Within r2SCAN, the (V$_\text{N}$–H$_\text{i}$) defect complex in h-boron nitride (No. 194) (experimental lattice constants, q = 0) (remark: such values missed their lab check, which had only other elements) is found to have an initial-state B 1s binding-energy shift from the perfect crystal (one atom 1.2 Å from the defect's centre) of -0.41 eV, an initial-state B 1s binding-energy shift from the perfect crystal (mean over 2 atoms 1.8 Å from the defect's centre) of 0.66 eV, an initial-state B 1s binding-energy shift from the perfect crystal (one atom 2.7 Å from the defect's centre) of 0.07 eV, an initial-state B 1s binding-energy shift from the perfect crystal (one atom 2.8 Å from the defect's centre) of 0.07 eV, an initial-state B 1s binding-energy shift from the perfect crystal (one atom 2.9 Å from the defect's centre) of 0.00 eV and an initial-state B 1s binding-energy shift from the perfect crystal (one atom 3.4 Å from the defect's centre) of -0.20 eV.